DFT results

| Crystal | Case | Theory | Remark | Result |
|---|---|---|---|---|
| reaction Ta(N(CH3)2)4N* → Ta(N(CH3)2)4* + N* on N-terminated ε-TaN(10-11) | - | optB88-vdW//rev-vdW-DF2 | the same calculation in rev-vdW-DF2 missed its lab check; the saddle has no imaginary mode on a rigid slab; the barrier may be too low, as DFT didn't follow the whole path | activation barrier from the adsorbed reactant 1.37 eV |
| dissociation of adsorbed N(CH3)2 into CH3NCH2* and H* on Si-terminated CoSi2(111) | - | rev-vdW-DF2 | this method missed its lab check | activation barrier from the adsorbed reactant 1.22 eV |
| the reaction Ti(NH2)Cl3* → Ti(NH2)Cl2* + Cl* on N/Ti-terminated TiN(100) | - | r2SCAN+rVV10//rev-vdW-DF2 | the same calculation in rev-vdW-DF2 missed its lab check | activation barrier from the adsorbed reactant 1.24 eV |
| surface reaction CH3NH2(ads) → CH2NH2(ads) + H(ads) on the Mo/N-terminated (001) plane of β-Mo2N | - | r2SCAN+rVV10//rev-vdW-DF2 | the same calculation in rev-vdW-DF2 missed its lab check | activation barrier from the adsorbed reactant 0.86 eV; energy of the transition state relative to the gas-phase reactant -0.71 eV |
| elementary step Ru(cyclo[CCHCHCHCHCH])(CHD)* → Ru(CHD)* + cyclo[CCHCHCHCHCH]* over Ru(10-11) | chd: 1,3-cyclohexadiene | optB88-vdW//rev-vdW-DF2 | the same calculation in rev-vdW-DF2 missed its lab check | activation barrier from the adsorbed reactant 0.65 eV |
| the reaction AlH2(Cp)* → AlH2* + (Cp)* on Al/Ir-terminated IrAl(110) | - | optB88-vdW//rev-vdW-DF2 | the same calculation in rev-vdW-DF2 missed its lab check; a bond is so stretched that an adsorbate may be little more than its pieces; the barrier may be far too high, as the path may not begin at the reactant's lowest pose | activation barrier from the adsorbed reactant 1.49 eV |
| Ir–F bond scission in IrF* to give Ir* and F* on C-modified Ir(111) (3.9 C adatoms per nm²) | cell cross-section 1.03 nm^2 | RPBE//rev-vdW-DF2 | the saddle has no imaginary mode on a rigid slab; the layer rearranges into a higher form than its reference, and a lower one may exist; the search may have missed a lower arrangement of the layer | activation barrier from the adsorbed reactant 1.88 eV; reverse activation barrier from the separately adsorbed products 0.36 eV; energy of the transition state less that on the clean surface, both relative to the gas 0.28 eV |
| the reaction CH3C(CH2)(CH3)NH2* → CH3C(CH)(CH3)NH2* + H* on Cu(111) | - | optB88-vdW//rev-vdW-DF2 | the same calculation in rev-vdW-DF2 missed its lab check | activation barrier from the adsorbed reactant 1.25 eV |
| the reaction CH3O* → HCHO* + H* on Ni/Si-terminated NiSi(111) | - | rev-vdW-DF2 | this method missed its lab check | activation barrier from the adsorbed reactant 1.56 eV |
| the reaction PF* → F* + P* on Si-terminated hexagonal MoSi2(10-11) | - | r2SCAN+rVV10//rev-vdW-DF2 | the same calculation in rev-vdW-DF2 missed its lab check | activation barrier from the adsorbed reactant 0.52 eV |
| the reaction SiCl2I2* → SiCl2I* + I* on Si-terminated IrSi(011) (axes b < a < c) | - | RPBE//rev-vdW-DF2 | DFT didn't follow the whole path; the reactant is unbound in this method, so this means little | activation barrier from the adsorbed reactant 0.19 eV |
| the reaction RuH(PF3)3* → RuH(PF3)2* + PF3* on Al-terminated RuAl(100) | - | RPBE//rev-vdW-DF2 | only an estimate, as no saddle converged | activation barrier from the adsorbed reactant 0.68 eV |
| decomposition of adsorbed Al(CH2CHCH2)Cl to adsorbed AlCl and adsorbed CH2CHCH2 on Al/Rh-terminated RhAl(110) | - | optB88-vdW//rev-vdW-DF2 | the same calculation in rev-vdW-DF2 missed its lab check | activation barrier from the adsorbed reactant 0.30 eV |
| reaction W(cyclo[CCHCHCHCH])(Cp)* → W(Cp)* + cyclo[CCHCHCHCH]* on W(110) | - | optB88-vdW//rev-vdW-DF2 | the same calculation in rev-vdW-DF2 missed its lab check | activation barrier from the adsorbed reactant 0.93 eV |
| surface reaction CHOH_ads → CH_ads + OH_ads on C54 TiSi2(111), Si termination | - | optB88-vdW//rev-vdW-DF2 | the same calculation in rev-vdW-DF2 missed its lab check | activation barrier from the adsorbed reactant 0.31 eV |
| dissociation of adsorbed SiCl4 into SiCl3* and Cl* on Si-terminated NiSi2(111) | - | r2SCAN+rVV10//rev-vdW-DF2 | the same calculation in rev-vdW-DF2 missed its lab check | activation barrier from the adsorbed reactant 0.79 eV; energy of the transition state relative to the gas-phase reactant 0.37 eV |
| the reaction CH3OH* → CH2OH* + H* on Mo(321) | - | RPBE//rev-vdW-DF2 | - | activation barrier from the adsorbed reactant 0.83 eV; energy of the transition state relative to the gas-phase reactant 0.38 eV |
| the reaction SiIOCH3* → CH3O* + SiI* on Si-terminated TaSi2(10-12) | - | RPBE//rev-vdW-DF2 | a pose with a barely broken bond is lower; the top lies below the separated reactants or products | activation barrier from the adsorbed reactant -0.01 eV |
| the reaction CH3C(CH3)NH2* → CH3C(CH2)NH2* + H* on Rh(111) | - | r2SCAN+rVV10//rev-vdW-DF2 | the same calculation in rev-vdW-DF2 missed its lab check; the slab's lower magnetic state isn't used | activation barrier from the adsorbed reactant 0.56 eV |
| reaction W(N(CH3)2)2* → W(CH3NCH2)(N(CH3)2)* + H* on Si-terminated tetragonal WSi2(112) | - | RPBE//rev-vdW-DF2 | - | activation barrier from the adsorbed reactant 0.78 eV |
| dissociation of adsorbed cyclo[CH(SiCl)CHCHCHCH] into adsorbed Cp and adsorbed SiCl on Ru/Si-terminated CsCl-type RuSi(110) | - | RPBE//rev-vdW-DF2 | - | activation barrier from the adsorbed reactant 0.73 eV |
| elementary step CH3NCH* + * → CH3N* + CH* on Al-terminated Al3Ti(110) | - | rev-vdW-DF2 | this method missed its lab check | activation barrier from the adsorbed reactant 0.56 eV |
| dissociation of adsorbed AlHCl into adsorbed AlH and Cl on the Al/Sc-terminated Al3Sc(111) surface | - | RPBE//rev-vdW-DF2 | - | activation barrier from the adsorbed reactant 0.35 eV |
| elementary step CH3CH2CH2* → CH3CHCH2* + H* on the Si-terminated (011) surface of MnP-type RhSi (axes b < a < c) | - | r2SCAN+rVV10//rev-vdW-DF2 | the same calculation in rev-vdW-DF2 missed its lab check | activation barrier from the adsorbed reactant 1.31 eV |
| the reaction PCH3* → CH3* + P* on Al-terminated θ-CuAl2(001) | - | optB88-vdW//rev-vdW-DF2 | the same calculation in rev-vdW-DF2 missed its lab check | activation barrier from the adsorbed reactant 1.15 eV |
| reaction Al(CH3)3* → Al(CH3)2* + CH3* on Al/Ni-terminated NiAl(110) precovered with 4.3 CO per nm² | cell cross-section 0.94 nm^2 | optB88-vdW//rev-vdW-DF2 | the same calculation in rev-vdW-DF2 missed its lab check on clean surfaces' barriers | activation barrier from the adsorbed reactant 0.23 eV; energy of the transition state relative to the gas-phase reactant -0.78 eV; energy of the transition state less that on the clean surface, both relative to the gas -0.05 eV |
| decomposition of surface-bound BHOC(CH3)(CHC(CH3)(O)) to adsorbed acetylacetonate and adsorbed BH on cobalt (0001) | acac: acetylacetonate | optB88-vdW//rev-vdW-DF2 | the same calculation in rev-vdW-DF2 missed its lab check | activation barrier from the adsorbed reactant 1.10 eV |
| the reaction CHCCHCHC* → CCHCHC* + CH* on Al-terminated γ-TiAl(110) | - | r2SCAN+rVV10//rev-vdW-DF2 | the same calculation in rev-vdW-DF2 missed its lab check; the slab's lower magnetic state isn't used | activation barrier from the adsorbed reactant 0.57 eV |
| the reaction CH2C* → CH2* + C* on Si-terminated PtSi(011) (axes b < a < c) | - | optB88-vdW//rev-vdW-DF2 | the same calculation in rev-vdW-DF2 missed its lab check; the surface itself rearranges | activation barrier from the adsorbed reactant 2.50 eV |
| dissociation of adsorbed Hf(NH3) into adsorbed Hf(NH2) and H on the Hf/N-terminated HfN(100) surface | - | r2SCAN+rVV10//rev-vdW-DF2 | the same calculation in rev-vdW-DF2 missed its lab check; the program warned about an electronic state; the barrier may be too low, as DFT didn't follow the whole path | activation barrier from the adsorbed reactant 0.34 eV |
| dissociation of adsorbed SiF3CH3 into SiF2CH3* and F* on Si-terminated NbSi2(10-12) | - | optB88-vdW//rev-vdW-DF2 | the same calculation in rev-vdW-DF2 missed its lab check | activation barrier from the adsorbed reactant 0.85 eV; energy of the transition state relative to the gas-phase reactant 0.45 eV |
| dissociation of adsorbed AlI2 into adsorbed AlI and I on the Al/Co-terminated CoAl(110) surface | - | RPBE//rev-vdW-DF2 | a bond is so stretched that an adsorbate may be little more than its pieces | activation barrier from the adsorbed reactant 0.16 eV |